Calculated properties

[HSE06+D3] Ca2 In2 S5, free-standing 2D crystal, two layers, parallel, S over S: theoretical smallest direct gap = 1.858 eV, binding energy of the two layers = 0.122 J/m²
[sX-LDA] At2 Sn1, free-standing 2D crystal: theoretical smallest direct gap = 2.514 eV
[r2SCAN+rVV10+SOC] PbAt2, sheet, two layers, turned 180°, At over Pb: theoretical smallest direct gap = 0.941 eV
[HISS] Pb1 Se1 Te1 Zn1, free-standing 2D crystal, two layers, turned 180°, Se over a hollow: theoretical smallest direct gap = 1.895 eV
[rev-vdW-DF2] Bi2 Pb2 S5, free-standing 2D crystal, two layers, turned 180°, S over S: theoretical smallest direct gap = 1.002 eV